1. rhombohedral CePbGa2O6 (R32, rhombohedral), on the lattice of CePbAl2O6: DFT-PBE mean nearest-neighbour distance 2.015 angstrom, average distance from the Ga site to its 6 nearest neighbors 1.950 angstrom